When the reaction P2(g) → P2* (adsorption of a growth species) on clean InAs(110) (1.57 nm² cell) is calculated with r²SCAN+rVV10 (remark: not checked against measurements), the energy of the adsorbed system relative to the separated surface and adsorbate is -0.92 eV. When one CH4 molecule on suspended monolayer hexagonal BN with a 13-atom hole of the three rings around one B whose 9 rim atoms are each passivated by one H is calculated with rev-vdW-DF2 on r²SCAN+rVV10 geometries (remark: r2SCAN+rVV10 missed its lab check on the few such cases measured), the adsorption energy (in its physisorption well on the way out, negative if bound) is -0.179 eV and the adsorption energy (in its physisorption well on the way in, negative if bound) is -0.173 eV. We ran HSE06-D3(BJ)//r²SCAN+rVV10 on the reaction AlCH3(g) → AlCH3* (adsorption of a growth species) on clean AlN(000-1) 2x2, Al adatom model (A = 1.00 nm² per surface cell) (remark: not checked against measurements) and found that its energy of the adsorbed system relative to the separated surface and adsorbate is -4.39 eV. We ran r²SCAN+rVV10 on rescaled rev-vdW-DF2 geometries on the N adatom on the mixed Al/Rh-terminated RhAl(110) surface (nitrogen coverage of 1.3 nm⁻², most stable position) (remark: the same calculation in rev-vdW-DF2 missed its lab check on pure metals) and found that its N adsorbate formation energy relative to NH3(g) less 3/2 H2(g) (negative means exothermic) is 1.13 eV.